According to r2SCAN+rVV10, RbTl2Cr3O12 (C2/m) has a pressure derivative of the average refractive index (dn/dP) of 44.93 10⁻³ per GPa, a maximum stress-optic coefficient of 27.39 per TPa, a maximum M_2 (longitudinal acoustic mode) of 98.89 10⁻¹⁵ s³/kg and a maximum Brillouin figure of merit n⁷p²/(ρv) of 808 10⁻⁹ m² s/kg.
According to r2SCAN, LiRaCl3 (Pm-3m) has a formation energy per atom of -2.5 eV/atom.
At the r2SCANh level, PtSnS (Pmn21) shows a calculated minimum direct energy gap of 1.43 eV and a mass per unit volume of 9.58 g/cc. Measurements on PtSnS (orthorhombic) find a density of 10.06 g/cm³ (X-ray density).
At the r2SCAN+rVV10 level, RbGaSn2O6 (C2/m) shows a pressure derivative of the average refractive index (dn/dP) of 1.65 10⁻³ per GPa, a maximum M_2 (longitudinal acoustic mode) of 1.13 10⁻¹⁵ s³/kg and a maximum Brillouin figure of merit n⁷p²/(ρv) of 33.4 10⁻⁹ m² s/kg.
At the r2SCAN+D4 level, CdZrN2 (P3m1) shows a mass per unit volume of 6.98 g/cc and an E_compound − E_competing phases of 119 meV per atom.
At the r2SCAN level, inverse spinel MgIn2S4 (Imma) shows a mass per unit volume of 4.07 g/cc, an E_compound − E_competing phases of -7 meV per atom and a cohesive energy of 3.66 eV/atom. Experimentally, MgIn2S4 (spinel, Fd-3m) has a density of 4.132 g/cm³ (X-ray density).
At the r2SCAN level, NaPS3 (R3c) shows a calculated minimum direct energy gap of 2.58 eV.
According to derived from HSE06+D3 and from r2SCAN's bands fitted to HSE06's (with spin-orbit coupling), BeTe (P4/nmm) (temperature: 300, bands: hse06, carriers: holes, doping: 19) has a calculated band-gap energy (incl. SOC) of 1.82 eV. When BeTe (F-43m) is measured, the band gap is 2.8 eV (indirect).
At the r2SCAN level, YPaIr2Ge4 (Immm) shows an E_compound − E_competing phases of -12 meV per atom and a DOS at E_F of 0.38 per eV per atom.
According to r2SCAN+rVV10, ZnCN2 (I-42d) has a maximum thickness-extensional electromechanical coupling k_t² of 0.7 %, a largest d_33 over all crystal orientations of 5.2 pC/N, a largest e_33 over all crystal orientations of 0.26 C m⁻², a highest e31,f of a substrate-clamped film of 0.40 C m⁻², a maximum piezoelectric voltage constant g_33 of 84.1 mV m/N and a (e31,f²/ε)_max of 2.1 GPa.
At the r2SCAN+rVV10 level, La3H7 (P-3m1) shows a formation energy per atom of -0.7 eV/atom.
At the r2SCAN level, LaBiO2Cl2 (P4mm) shows a total magnetic moment per atom of 0.0 μB per atom.
At the r2SCAN level, Sr2Rh2Ir3B4 (Fmmm) shows a twice the first moment of the Eliashberg function α²F(ω) in r2SCAN of 552 meV² and a r2SCAN logarithmically averaged phonon energy ħω_log of 26.6 meV.
At the r2SCAN level, Zn4P2Se (I-4m2) shows a total magnetic moment per atom of 0.0 μB per atom.
According to r2SCAN+rVV10, NbMo2Be (P42/mmc) has an average volume per atom of 15 Å³ per atom.
At the r2SCAN+rVV10 level, Tl2Se3(PF6)2 (P-1) shows a formation energy per atom of -2.3 eV/atom.